Task: estimate the DD-PBE0 on HSE06 geometries result for W on the Hf site (WHf) in hafnia (Pca2$_{1}$) (charge 0, spin 1, about C1 symmetry) (remark: the electron may be partly the host's own).
Answer: total spin population on the Hf atoms 0.07 electrons, total spin population on the O atoms 0.42 electrons and total spin population on the W atoms 1.52 electrons